First-principles data

- Ba4Au3Ge in Pmm2, no. 25: r2SCAN meta-GGA single-crystal elastic constant C44 14.9 GPa, single-crystal elastic constant C55 12.8 GPa, single-crystal elastic constant C66 16.1 GPa
- ScRuB4 in Cmmm, no. 65: r2SCAN meta-GGA ⟨q_Bader⟩(Sc) 1.72 e, ⟨q_Bader⟩(Ru) 0.02 e, ⟨q_Bader⟩(B) -0.43 e
- Pd5AuTe in P4/mmm, no. 123: r2SCAN meta-GGA ρλ along the worst axis 15.4 ×10⁻¹⁶ Ω m²
- Tl2PuCl6 in C2/m, no. 12: HSE06 hybrid DFT computed minimum direct band gap 2.55 eV
- Mg2Au4ZnGe in R-3m, no. 166: r2SCAN meta-GGA DOS at the Fermi level (SOC included) 0.29 per eV per atom
- WMoMn2P4 in P-6m2, no. 187: r2SCAN meta-GGA DOS at the Fermi level (SOC included) 0.43 per eV per atom
- CaYO(BO3) in Pnma, no. 62: r2SCAN meta-GGA first-order pressure coefficient of the electronic gap 41.6 meV/GPa, computed dE_g/d ln V -4.18 eV, computed derivative of the smallest direct gap with respect to ln V -4.18 eV, bulk modulus 100 GPa
- Cd4MnS5 in R3m: r²SCAN+rVV10 per-atom electron population of the occupied Cd(4d) states 10, barycentre of the filled part of the Cd 4d band referenced to the valence band edge Ev -7.78 eV, per-atom electron population of the occupied Mn(3d) states 5.3, barycentre of the filled part of the Mn 3d band referenced to the valence band edge Ev -2.27 eV, per-atom electron population of the occupied S(3p) states 5.2, barycentre of the filled part of the S 3p band referenced to the valence band edge Ev -2.35 eV
- Sr12P5N2 in C2/m: r²SCAN+rVV10 plasma energy 1.01 eV, square root of the mean-square Fermi velocity 2.59 ×10⁵ m/s, resistivity–mean free path product (ρλ) 139 ×10⁻¹⁶ Ω m², smallest intraband plasma frequency 0.95 eV, largest principal value of ωp 1.07 eV, resistivity × MFP along the best axis 110 ×10⁻¹⁶ Ω m²
- Rb2B2P2O9 in P-1, no. 2: r2SCAN meta-GGA CBM effective mass 0.52 m₀
- La3Cu2In9 in Immm, no. 71: r2SCAN meta-GGA volume 24.8 A^3/atom
- Li2IrGa in F-43m, no. 216: r2SCAN meta-GGA N(EF) 0.27 per eV per atom
- hexagonal CsNiF3 in P63/mmc: r²SCAN+U magnetic moment per atom 0.40 μB per atom; vs experiment: CsNiF3 (phase not stated): saturation moment per atom = 0.12 μB (4.2 K, not the form ordering near 2.7 K)
- Ag2Sc2USe6 in C2/m, no. 12: r²SCAN+rVV10 E_form -1.32 eV atom⁻¹
- La4CuNiO8 in C2/m: r²SCAN+U average QTAIM atomic volume of La 18.1 Å^3, average QTAIM atomic volume of Cu 8.3 Å^3, average QTAIM atomic volume of Ni 7.9 Å^3, average QTAIM atomic volume of O 12.7 Å^3
- Ta5GeSi2 in I4/mcm, no. 140: r2SCAN meta-GGA shortest Si–Si distance 2.42 Å, Ta–Si nearest-neighbor distance 2.57 Å, Ta–Ge nearest-neighbor distance 2.73 Å
- Mg5HfRh6 in Cmmm, no. 65: r2SCAN meta-GGA imaginary part of the interband dielectric function at 3 eV 9.6, imaginary part of the interband dielectric function at 5 eV 8.3
- ScIn2Al in P4/mmm, no. 123: r2SCAN meta-GGA shear modulus 40.0 GPa, Young's modulus 101 GPa, Poisson's ratio σ 0.27, density 6.06 g/cm³, bulk modulus 72.9 GPa, universal anisotropy factor AU 0.04
- Co2PdPt3 in P4/mmm, no. 123: r2SCAN meta-GGA logarithmic volume derivative of the magnetic moment 0.39, bulk modulus 227 GPa
- AcAu3Si in I4mm, no. 107: r2SCAN meta-GGA Ac 6d projected DOS at the Fermi level (states/eV per Ac atom) 0.84, Ac 5f projected DOS at the Fermi level (states/eV per Ac atom) 0.099, Au 5d projected DOS at the Fermi level (states/eV per Au atom) 0.084, Si 3p projected DOS at the Fermi level (states/eV per Si atom) 0.42
- Sc4Ti2Sn3C3 in C2/c, no. 15: r2SCAN meta-GGA Ti–C nearest-neighbor distance 2.11 Å, Sc–C nearest-neighbor distance 2.28 Å, Sc–Sn nearest-neighbor distance 3.06 Å
- rhombohedral CrCl3: r²SCAN+U+rVV10 absolute value of eQV_zz/h at the chlorine nucleus 26.0 MHz, maximum chlorine nuclear quadrupole resonance (NQR) frequency 13.2 MHz
- FeRh4Al5 in P4/mmm, no. 123: r2SCAN meta-GGA bulk modulus K 190 GPa
- Ca7Y in Fm-3m: r2SCAN meta-GGA density 1.85 g/cm³